Computed values

Formula  Space group  Method  Volume [Å³ per atom]
Co₂Cu₆Ni₂PdPt₅  P1, No. 1  DFT (r2SCAN)  12.9